- nitrogen incorporated in place of oxygen in a low-density amorphous InGaZnO4 network (mass density 5.24 g/cm³), at an O site originally bonded to Ga at 1.80 Å, Ga at 1.87 Å, Zn at 1.95 Å: DFT-HSE06 (remark: a learned potential made the glass; not checked against measurements, and a related check on crystals missed; a single hole may be bound too weakly; one site in one model) donor level (+/0) below E_c 1.44 eV, acceptor level (0/−) below E_c 0.55 eV, donor level (+/0) above E_v 0.92 eV, acceptor level (0/−) above E_v 1.81 eV